Simulation summary

With PBEsol with spin–orbit coupling, we obtain for C1 Ta2 (Pnnm) a temperature coefficient of resistance (TCR) at room temperature of 0.40 % per K, a 77 K resistivity of 4.7 μΩ·cm, a resistivity of a 8 nm nanowire along the most favorable of the three axes at room temperature of 62 μΩ·cm, a current-weighted MFP at room temperature of 9.6 nm, a Drude momentum relaxation time at room temperature of 23 fs and an electron thermal conductivity k_e at room temperature (WF law) of 22 W/(m·K).

With DFT-r2SCAN, we obtain for YB4 (P4/mbm) a temperature coefficient of resistance (TCR) at room temperature of 0.48 % per K, a 77 K resistivity of 1.6 μΩ·cm, a resistivity of a 8 nm nanowire along the most favorable of the three axes at room temperature of 34 μΩ·cm, a current-weighted MFP at room temperature of 19 nm, a Drude momentum relaxation time at room temperature of 23 fs and an electron thermal conductivity k_e at room temperature (WF law) of 39 W/(m·K).